First-principles data

otherwise hydrogen-terminated Si(110) surface, reaction Si2H6(g) → SiH3* + SiH3* (dissociative adsorption) at two bonded surface atoms (bare Ge and bare Ge), periodic surface cell, 1.25 nm² by r²SCAN+rVV10 => smaller of the two new silicon–germanium bond lengths in the product structure 2.39 Å, newly formed Si-Ge bond length in the product (longer of two) 2.40 Å